DFT results

formula & space group & system & functional & result \\
\hline
indium hafnium oxide In2Hf2O7 & No. 12 & - & GW (G₀W₀@HSE06) & calculated band-gap energy 4.8 eV \\
ordered Hg0.75Zn0.25Te & No. 38 & - & MACE-MPA-0 (machine-learned potential) & mean atomic volume 35 Å^3/atom \\
In4Ga2N3As3 & No. 156 & - & MACE-MPA-0 (machine-learned potential) & formation energy 0.0 eV atom⁻¹ \\
tantalum titanium niobium germanide TaTiNb4Ge4 & No. 83 & +0.75% (110) biaxial strain & PET-MAD-S 1.6 (machine-learned potential) & elastic strain energy 1.688 meV atom⁻¹; direction-averaged in-plane stress σip (positive for tension) 2.156 GPa \\